Mg4ZnO5 (space group C2/m), Cu substituting for Mg (site 2 of 2), 1 in 20
functional: GGA-PBE
net μ<sub>spin</sub> per cell: 0.999 μ_B
highest spin moment of any atom: 0.585 μ_B

Cs2ZrI6 (space group Fm-3m), (111) surface, 6.7 Å film
functional: HSE06@PBE
ionization potential: 6.33 eV